Computed values

compound & space group & system & measured & functional & remark & result \\
\hline
trigonal Hf$_{2}$Zr$_{2}$S$_{7}$Se & P3m1, no. 156 & phosphorus incorporated on the sulfur sublattice (site 1 of 7), substitution level 1/28 & - & r2SCAN+D3(BJ) & doubtful & total spin moment per cell 0.999 μB \\
trigonal Co$_{3}$Ni$_{5}$Cu$_{2}$ & P3m1, no. 156 & iron incorporated on the cobalt sublattice (site 3 of 3), 16.7% Fe-doped & - & DFT-HSE06 & - & electronic density of states near the Fermi level (within about 0.4 eV) 0.414 states/eV per atom; electron spin polarization in an energy window around E$_{F}$ -46.53 %; total spin moment per cell 21.36 μB; max. atomic spin moment m$_{s}$ 3.177 μB \\
orthorhombic Ti$_{3}$Ir$_{2}$CuGaAl$_{2}$ & Amm2, no. 38 & (010) slab, 6.2 Å thick & - & DFT-PBEsol & - & surface energy γ 2.57 J/m^2 \\
monoclinic Zr$_{2}$Ta$_{2}$WC$_{5}$ & C2/m, no. 12 & (100) slab, 13.8 Å thick & - & DFT-r2SCAN & - & average nearest-neighbor distance 2.143 Å; vertical distance between the film's topmost and bottommost nuclei 12.58 Å; minimum nearest-neighbour distance 1.883 Å \\
monoclinic Mg$_{4}$LaZn$_{8}$ & C2/m, no. 12 & neutral zinc-site vacancy (site 2 of 4), 26-atom host supercell & - & vdW-DF & - & electronic density of states near the Fermi level (within about 0.4 eV) 0.347 states/eV per atom \\
Y2Pd2Cu3 & C2/m & - & - & DFT (LDA) & - & computed VBM–CBM gap 0.00 eV \\
Ca3AuSn3Ge2 & P-62m & (10-10) surface, 19.6 Å film & - & rev-vdW-DF2 & - & electronic density of states near the Fermi level (within about 0.2 eV) 0.377 states/eV per atom \\
Ni4CuAl5 & P4/mmm & (101) surface, 8.5 Å film & - & DFT-r2SCAN & - & surface energy γ 2.35 J/m^2 \\
tetragonal ZrTi$_{3}$Pt$_{4}$Pd$_{8}$ & I4/mmm, no. 139 & - & - & PET-OMAD-S (machine-learned potential) & - & K$_{0}$ 201 GPa \\
orthorhombic SnPb$_{3}$Se$_{2}$Te$_{2}$ & Imm2, no. 44 & - & - & DFT-PBEsol & - & mean atomic volume 30.3 A^3/atom \\
omega-titanium & - & (10$\bar{1}$1) slab, 6.8 Å thick & Ti (phase not stated): mean surface energy 1.7 J/m² (high temperature, printed temperature unit doubtful) & DFT (LDA) & doubtful: it includes the strain energy of another functional's geometry & surface energy γ 2.34 J/m^2 \\
hexagonal V$_{4}$AuCuC$_{2}$ & P$\bar{6}$m2, no. 187 & nickel incorporated on the copper sublattice, substitution level 1/4 & - & r2SCAN+rVV10 & - & substitution energy -0.26 eV \\
tetragonal CaNi$_{2}$SiAs & I4mm, no. 107 & (100) slab, 7.9 Å thick & - & r2SCAN-L & - & computed VBM–CBM gap 0.00 eV \\
In4GaAs5 & I-4 & (100) surface, 19.0 Å film & Ga0.2In0.8As (alloy, F-43m): band gap 0.51 eV (film, 300 K, direct; epitaxial single crystal on (100) GaAs, n = 1e17-1e18 cm-3, electroreflectance) & HSEsol & - & computed minimum direct band gap 1.187 eV \\
monoclinic Hf$_{7}$TiC$_{6}$N$_{2}$ & Cm, no. 8 & boron incorporated on the nitrogen sublattice (site 2 of 2), substitution level 1/4 & - & PBEsol+DMFT & - & maximum long-time d-shell magnetic moment in the paramagnetic phase 0.042 μB; largest instantaneous d-shell moment m$_{inst}$ 1.480 μB \\
SnSb$_{3}$Te$_{6}$ & - & two-dimensional crystal & - & DFT-PBEsol & - & workfunction 4.80 eV \\